Calculated properties

With PBE, we obtain for monoclinic KB₃O₄F₂ (P2₁, #4) a calculated bandgap of 5.85 eV. Calculations on Ba3Ni2O4(PO4)2 (C2/m) with PBE0 yield a formation energy of -2.27 eV/atom. With PBE, we obtain for POF3 (R3m) a cell volume per atom of 21.3 Å3/atom. With r2SCAN+U, we obtain for Li4FeCl6F (F-43m) a crystal density of 2.03 g/cm3 and a ΔE vs. competing phases of 39 meV atom⁻¹. With r²SCAN, we obtain for ZrNbC2 (R-3m) a net magnetization of 0.00 Bohr magnetons per atom. Calculations on tetragonal ZrCd (P4/mmm, #123) with r²SCAN yield a crystal density of 7.83 g/cm3, a ΔE vs. competing phases of -14 meV atom⁻¹, an E_coh of 3.53 eV/atom and a DOS at the Fermi level of 0.58 per eV per atom. With r2SCAN+rVV10, we obtain for FrCs3Cl4 (Im-3m) a calculated bandgap of 5.82 eV. With r2SCAN+rVV10, we obtain for monoclinic CuMnOF₂ (C2, #5) a cell volume per atom of 12.3 Å3/atom. Calculations on BaMg2Ag2 (I4/mmm) with PBE yield a formation energy of -0.24 eV/atom. With GW (G₀W₀@r2SCAN), we obtain for orthorhombic NaBeN (Cmce, #64) (start: r²SCAN) a calculated bandgap of 3.13 eV. Calculations on triclinic NH₃Se₂Br₂ (P1̄, #2) with r2SCAN+D4 yield a formation energy of -0.24 eV/atom. Calculations on GdMg7 (Im-3m) with PBE yield a formation energy of 0.00 eV/atom. Calculations on monoclinic Sm₄Mg₁₄Ni₃Cd₃ (Pm, #6) with r²SCAN yield a crystal density of 4.53 g/cm3, a ΔE vs. competing phases of 34 meV atom⁻¹ and a DOS at the Fermi level of 0.54 per eV per atom. With r²SCAN, we obtain for Li2RuSbO6 (R-3) a maximum local moment m_max of 1.45 μB, a magnetization of 0.00 T and an energy change from FM to the most stable non-FM ordering of -133 meV per magnetic atom. Calculations on tetragonal BaPo₂ (I4/mcm, #140) with HSE06 yield a calculated lowest direct bandgap of 1.39 eV. With PBE, we obtain for hexagonal Ca₂Pt₉Cu₂B₄ (P6/mmm, #191) a crystal density of 12.03 g/cm3, a ΔE vs. competing phases of 44 meV atom⁻¹, an E_coh of 5.50 eV/atom and a DOS at the Fermi level of 0.29 per eV per atom. With PBE, we obtain for tetragonal ordered Cd₀.₂Zn₀.₈S (I4̄, #82) a crystal density of 4.18 g/cm3, a ΔE vs. competing phases of 7 meV atom⁻¹ and an E_coh of 2.83 eV/atom. With PBE, we obtain for Rb2PtSe2 (Immm) a formation energy of -0.90 eV/atom. With r²SCAN, we obtain for tetragonal Ta₆MnNi₂ (I4/mcm, #140) a maximum local moment m_max of 2.00 μB, a magnetization of 0.00 T, a magnitude of the spin polarization at the Fermi level of 0.0 % and an energy change from FM to the most stable non-FM ordering of -32 meV per magnetic atom. With r²SCAN, we obtain for monoclinic LiVN₂ (Cc, #9) a formation energy of -0.98 eV/atom. With r²SCAN, we obtain for hexagonal Ta₃Re₃Si₂B (P6̄2m, #189) a crystal density of 15.50 g/cm3, a ΔE vs. competing phases of -30 meV atom⁻¹, an E_coh of 7.50 eV/atom and a DOS at the Fermi level of 0.39 per eV per atom. With r2SCAN+rVV10, we obtain for Co3Ti2O8 (Imm2) a net magnetization of 0.00 Bohr magnetons per atom. Calculations on orthorhombic KIO (Cmcm, #63) with HSE06 yield a calculated bandgap of 2.62 eV. With PBE, we obtain for SiC (Pbca) a formation energy of -0.12 eV/atom. In experiments on SiC (phase not stated), the formation enthalpy is -65.3 kJ/mol (298 K, marked uncertain). With DD-r2SCANH with spin-orbit coupling, we obtain for Cs2PbTa2O7 (R-3m) an energy by which the lowest direct gap exceeds the band gap with the DD-r2SCANH functional of 0.32 eV. Calculations on tetragonal CaPt₂Si₂ (I4/mmm, #139) with r²SCAN yield a calculated bandgap of 0.00 eV. With r2SCAN+U, we obtain for orthorhombic RuVO₅ (Cmc2₁, #36) a formation energy of -1.70 eV/atom. Calculations on rhombohedral NaCdCl₃ (R3̄m, #166) with HSE06 yield a calculated bandgap of 4.27 eV. Calculations on trigonal Cu₂MgSe₂ (P3̄m1, #164) with r2SCANh yield a cell volume per atom of 17.8 Å3/atom. With r²SCAN, we obtain for CaNi2Si2 (I4/mmm) a formation energy of -0.65 eV/atom. With r²SCAN, we obtain for cubic NbMn (Pm3̄m, #221) a calculated bandgap of 0.00 eV. With PBE, we obtain for LaPdCd4 (Cmcm) a crystal density of 7.98 g/cm3, an E_coh of 2.20 eV/atom and a DOS at the Fermi level of 0.63 per eV per atom.